Calculated properties

[HISS] Ca₂SrBaP₂O (space group No. 107), +1% uniaxial strain along [001], other dimensions held: lowest Γ-point phonon frequency excluding acoustic modes (imaginary reported as negative) = 83.88 cm^-1
[DFT (PBEsol)] SiC (space group Imm2), at 5 GPa: lowest Γ-point phonon frequency excluding acoustic modes (imaginary reported as negative) = 235.6 cm^-1, isotropic average of the lattice thermal conductivity tensor at 300 K = 223.2 W/(m·K), average κL at 300 K (isotopically pure) = 242.7 W/(m·K) [observed: SiC (6H, P63mc) at ambient pressure: thermal conductivity 4.9 W/(cm K) (300 K)]
[GAM] RuNiSrGe₂ (space group No. 119): E_form = -0.21 eV atom⁻¹
[DFT-LDA] In₇P₃Bi₂Sb₂ (space group No. 160) (remark: doubtful: it includes the strain energy of another functional's geometry): E_form = -0.05 eV atom⁻¹